Computed values

crystal, system, method, remark, result
"one Cd atom on an ideal, vacancy-free GaSe ML membrane (freestanding)", saddle-point geometry for through-sheet diffusion, r2SCAN+rVV10, -, "atom–sheet distance, measured from the sheet's mid-plane 3.70 Å; Bader charge of Cd 0.67 e; Cd magnetic moment (Hirshfeld) 0.00 μB; net spin magnetization 0.0 μB; shortest Cd-Se distance 2.47 Å; sheet deformation energy 3.72 eV"
Hf adatom on free-standing 1L 1H-WSe2 with a WSe6 nanopore (one W and all six Se bonded to it absent), at its adsorption site, r2SCAN+rVV10, this method missed its lab check, "atom–sheet distance, measured from the sheet's mid-plane 0.63 Å"
"free-standing defect-free H-phase WSe2 monolayer with one Ta adatom, at 2% biaxial tensile strain", at the preferred binding site, r2SCAN+rVV10, -, "atom–sheet distance, measured from the sheet's mid-plane 0.00 Å; Bader charge of Ta 1.41 e; Ta magnetic moment (Hirshfeld) 0.17 μB; net spin magnetization 1 μB; shortest Ta-Se distance 2.53 Å; shortest Ta-W distance 2.60 Å"
defect-free freestanding graphene with one S atom on it, TS geometry for crossing the membrane, r2SCAN+rVV10, bonds of the sheet break open, distance along the surface normal from the sheet mid-plane 0.14 Å; Bader charge on S 0.70 e; site-projected magnetic moment of S inside its PAW sphere 0.00 μB; shortest distance between the guest S and the C atoms of the sheet 1.73 Å; maximum displacement d_max of any atom in the sheet 1.70 Å; deformation energy E_def of the sheet 13.69 eV